Calculated properties

Within RPBE on r2SCAN geometries, the Cu_i defect in Ti5Si3 (#193) (remark: not checked against measurements) is found to have a solution energy (against bulk Cu) of 1.31 eV.
One B atom captured by the Ni monovacancy in NiSi (#62) (B adjacent to 4 Si and 1 Ni, including the cost of creating the vacancy, alpha-rhombohedral boron as B source, elemental reservoir for the removed Ni) was studied in DFT-r2SCAN (remark: not checked against measurements), where its solution energy (without zero-point energy) equals 3.04 eV.
Within RPBE on r2SCAN geometries, the Al_Mo defect in MoP (#187) (Δμ_i ≤ 0 and vacancy E_f ≥ 0 as the only bounds on the rich limits, no limits from other compounds) (remark: not checked against measurements) is found to have a solution energy (Mo-rich, Al from bulk Al) of 2.21 eV and a solution energy (P-rich, Al from bulk Al) of 0.95 eV.
Within RPBE on r2SCAN geometries, the Nb_i defect in TiSi2 (#70) (remark: not checked against measurements; a lower, disordered structure isn't counted; it pushes an atom of Ti off its site) is found to have a solution energy (against bulk Nb) of 2.59 eV.
a single interstitial Al atom in a-Ti38B25N37 (largest interstitial voids as initial sites, relaxed, arithmetic mean over sites) was studied in DFT-r2SCAN (remark: not checked against measurements; a learned potential made the glass), where its solution energy (against bulk Al) equals 0.01 eV.
The Mg_W defect in WC (#187) was studied in optB86b-vdW on r2SCAN geometries (remark: not checked against measurements; may not be converged with the cell's size), where its solution energy (against bulk Mg and bulk W) equals 4.00 eV.
Within DFT-r2SCAN, an extra Co atom in amorphous SiOCN with 11% H (charge -1, Fermi level at mid-gap, mean over cells' lowest sites) (remark: not checked against measurements; the glass is a bond-switching model) is found to have a solution energy (against bulk Co) of 2.77 eV and a solution energy (against a free Co atom) of -1.86 eV.
Within r2SCAN on r2SCAN+rVV10 geometries, one CH4 molecule in amorphous Si-O-C network in which 9% of the atoms are C and none are H (model stoichiometry Si42C10O64) (lowest-energy solute site in one amorphous cell, centred 3.35 Å from the nearest atom of the solute-free host, minimum solute–host separation r(H–O) = 3.01 Å) (remark: not checked against measurements; the glass is a bond-switching model) is found to have a solution energy (from the free gas, negative if bound) of -0.11 eV.
a single interstitial Mg atom in a-Si3N4 (charge state +2, E_F at midgap, averaged over the lowest-energy site of each cell) was studied in DD-PBE0 on r2SCAN geometries (remark: not checked against measurements; a learned potential made the glass; the guest binds to a flaw of the glass in some cells), where its solution energy (against a free Mg atom) equals -2.12 eV.
Within PBEsol on r2SCAN geometries, a single interstitial Si atom in a-Ru70Ta30 (largest interstitial voids as initial sites, relaxed, arithmetic mean over sites) (remark: not checked against measurements; a learned potential made the glass) is found to have a solution energy (against bulk Si) of -1.43 eV.
a single interstitial Al atom in a-TiO2 (charge state +3, E_F at midgap, averaged over the lowest-energy site of each cell) was studied in DFT-r2SCAN (remark: not checked against measurements; a learned potential made the glass), where its solution energy (against bulk Al) equals -6.79 eV and its solution energy (against a free Al atom) equals -10.38 eV.
The F_i defect in WN (#221) (lowest-energy site, F kicks out N and occupies its site, F coordinated by 4 W and 1 N, host N displaced off-lattice, F referenced to gas-phase F2) was studied in DFT-r2SCAN (remark: not checked against measurements; the lowest interstitial has a host atom off its site, which may take a high barrier to reach; in the undisturbed crystal it would dissolve less, bind to vacancies much more strongly and perhaps move faster), where its solution energy (without zero-point energy) equals -1.20 eV and its solution energy (with zero-point energy) equals -1.17 eV.
The Ni_i defect in Nb2N (#162) was studied in optB86b-vdW on r2SCAN geometries (remark: not checked against measurements), where its solution energy (against bulk Ni) equals 2.96 eV.
The Ni_Si defect in CoSi2 (#225) (Δμ_i ≤ 0 and vacancy E_f ≥ 0 as the only bounds on the rich limits, no limits from other compounds) was studied in optB86b-vdW on r2SCAN geometries (remark: not checked against measurements), where its solution energy (Co-rich, Ni from bulk Ni) equals 0.36 eV and its solution energy (Si-rich, Ni from bulk Ni) equals 1.03 eV.
The Li_i defect in WSi2 (#139) was studied in optB86b-vdW on r2SCAN geometries (remark: not checked against measurements; may not be converged with the cell's size), where its solution energy (against bulk Li) equals 3.41 eV.
Within r2SCAN on rescaled RPBE geometries, O trapped at a vacancy in Co (P63/mmc) (ferromagnetic, O next to 5 Co, including the vacancy's formation, O taken from H2O with release of H2) (remark: not checked against measurements; this functional tends to overestimate metals' moments) is found to have a solution energy (without zero-point energy) of 2.85 eV and a solution energy (with zero-point energy from RPBE) of 2.62 eV.
One F atom captured by the Ta monovacancy in Ta2N (#162) (vacancy creation plus F insertion beside 3 Ta and 3 N, HF dissociating to supply F and give off H2, removed Ta at the pure element's chemical potential) was studied in DFT-r2SCAN (remark: not checked against measurements), where its solution energy (without zero-point energy) equals 2.34 eV and its solution energy (with zero-point energy) equals 2.29 eV.
One B atom captured by the C monovacancy in Ti2AlC (#194) (6-fold Ti-coordinated B, relative to the defect-free host, chemical potentials of α-rhombohedral B and pure C) was studied in PBEsol on rescaled r2SCAN geometries (remark: not checked against measurements), where its solution energy (without zero-point energy) equals 1.54 eV.
Within PBEsol on r2SCAN geometries, Zn on Ta's site in TaC (Fm-3m) (rich limits set by the pure elements or spontaneous vacancies, ignoring other compounds) (remark: not checked against measurements) is found to have a solution energy (Ta-rich, Zn from bulk Zn) of 2.86 eV and a solution energy (C-rich, Zn from bulk Zn) of 2.43 eV.
Within r2SCAN+rVV10, one Cl2 molecule in amorphous SiO2 (at one cell's lowest site, centred 3 Å from the nearest atom of the undisturbed glass, closest contact Cl to O 2.80 Å) (remark: not checked against measurements; a learned potential made the glass) is found to have a solution energy (from the free gas, negative if bound) of -0.45 eV and a zero-point correction to the solution energy of 0.03 eV.
The Cu_Sc defect in Al3Sc (#221) (Δμ_i ≤ 0 and vacancy E_f ≥ 0 as the only bounds on the rich limits, no limits from other compounds) was studied in RPBE on r2SCAN geometries (remark: not checked against measurements), where its solution energy (Al-rich, Cu from bulk Cu) equals 0.59 eV and its solution energy (Sc-rich, Cu from bulk Cu) equals 2.33 eV.
The Pt_Ru defect in RuAl (#221) was studied in RPBE on r2SCAN geometries (remark: not checked against measurements), where its solution energy (against bulk Pt and bulk Ru) equals -1.33 eV.
Within r2SCAN+rVV10 on r2SCAN geometries, an interstitial Ru atom in porous organosilicate glass (SiCOH) with two methyls per three Si atoms (charge state -1, E_F at midgap, averaged over the lowest-energy site of each cell) (remark: not checked against measurements; the glass is a bond-switching model) is found to have a solution energy (against bulk Ru) of 6.15 eV and a solution energy (against a free Ru atom) of -0.53 eV.
a single interstitial Al atom in a-Na2Si2O5 (charge state +1, E_F at midgap, averaged over the lowest-energy site of each cell) was studied in DFT-r2SCAN (remark: not checked against measurements; a learned potential made the glass; charge or spin leaves the guest in some cells), where its solution energy (against bulk Al) equals -1.28 eV and its solution energy (against a free Al atom) equals -4.86 eV.
One O atom captured by the Al monovacancy in CoAl (#221) (O neighbors: 1 Co + 4 Al, one Co relocated (Co site → Al site), incl. vacancy formation energy, μ(O) from H2O (reactant) and H2 (product), μ(Al) from elemental Al) was studied in DFT-r2SCAN (remark: not checked against measurements; run without spin, though r2SCAN would give the crystal moments; run without spin, though it lies lower with spin), where its solution energy (without zero-point energy) equals 3.96 eV and its solution energy (with zero-point energy) equals 3.74 eV.
an extra Mg atom in organosilicate glass (SiCOH) with CH2 as a quarter of its bridges (charge +1, Fermi level at mid-gap, mean over cells' lowest sites) was studied in PBEsol on r2SCAN geometries (remark: not checked against measurements; the glass is a bond-switching model), where its solution energy (against bulk Mg) equals 1.29 eV and its solution energy (against a free Mg atom) equals -0.42 eV.
Within DFT-r2SCAN, the N_i defect in OsAl (#221) (energetically preferred site, N with 2 Al and 4 Os neighbors, NH3 as the N source, H2 released) (remark: not checked against measurements) is found to have a solution energy (without zero-point energy) of 2.02 eV and a solution energy (with zero-point energy) of 1.61 eV.
Within RPBE on r2SCAN geometries, Ag on N's site in TaN (P-6m2) (rich limits set by the pure elements or spontaneous vacancies, ignoring other compounds) (remark: not checked against measurements; may not be converged with the cell's size) is found to have a solution energy (Ta-rich, Ag from bulk Ag) of 9.67 eV and a solution energy (N-rich, Ag from bulk Ag) of 11.56 eV.
Within DFT-r2SCAN, a single interstitial Cu atom in a-Y2Si2O7 (charge state +1, E_F at midgap, averaged over the lowest-energy site of each cell) (remark: not checked against measurements; a learned potential made the glass; the glass settled further in some cells) is found to have a solution energy (against bulk Cu) of 1.29 eV and a solution energy (against a free Cu atom) of -2.61 eV.
aluminum interstitial in hydrogenated SiCN glass, 21 at.% hydrogen (charge state +3, E_F at midgap, averaged over the lowest-energy site of each cell) was studied in PBEsol on r2SCAN geometries (remark: not checked against measurements; the glass is a bond-switching model; the guest binds to a flaw of the glass in some cells), where its solution energy (against bulk Al) equals 1.46 eV and its solution energy (against a free Al atom) equals -2.35 eV.
One P atom captured by the Ir monovacancy in IrAl (#221) (P coordinated by 8 Al and 6 Ir, vacancy formation energy included, P referenced to P2 gas and removed Ir to elemental Ir) was studied in PBEsol on rescaled r2SCAN geometries (remark: not checked against measurements; the real crystal is probably full of vacancies, unlike this ideal one), where its solution energy (without zero-point energy) equals 1.89 eV and its solution energy (with zero-point energy from r2SCAN) equals 1.90 eV.
Interstitial N in Ni3Si (Pm-3m) (most stable site, N next to 6 Ni, N taken from NH3 with release of H2) was studied in RPBE on rescaled r2SCAN geometries (remark: not checked against measurements), where its solution energy (without zero-point energy) equals 3.05 eV and its solution energy (with zero-point energy from r2SCAN) equals 2.68 eV.